Simulation summary

When Lu3Li2Si3 (Cmcm, #63) is calculated with r2SCAN, the formation energy is -0.60 eV/atom.
When HgMn4Te4 (I4/mmm) is calculated with r²SCAN+rVV10, the bulk modulus is 18 GPa.
We ran r²SCAN+rVV10 on SnZrBi2S6 (Cmc21, #36) and found that its volume is 25.8 Å³/atom.
We ran r²SCAN+U on NiCu3O6 (C2/m, #12) and found that its formation energy is -0.70 eV/atom.
We ran r²SCAN+U on IrCo2O4 (C2221, #20) and found that its volume is 11.0 Å³/atom.
When Cr5B (I4/mmm, #139) is calculated with r2SCAN, the density is 6.22 g/cm³, the energy above competing phases is 284 meV/atom, the cohesive energy is 3.80 eV/atom and the states at Fermi level is 0.20 per eV per atom.
We ran PBEsol+DMFT at 600 K with a fixed double counting, paramagnetic on Bi5TiLa3 (P63/mcm, #193) (double counting: fixed, kelvin: 600) and found that its paramagnet's gap by DMFT is 0.0 eV, its mass enhancement by DMFT is 1.10, its electronic heat capacity coefficient γ by DMFT, per formula unit is 7.9 mJ/(mol K²), its paramagnet's largest lasting local moment along one axis by DMFT is 0.20 μB and its largest instantaneous local moment along one axis by DMFT is 1.67 μB.
When Nb3ScC3 (P42/mnm, #136) is calculated with r2SCAN, the magnetic moment is 0.00 μB/atom.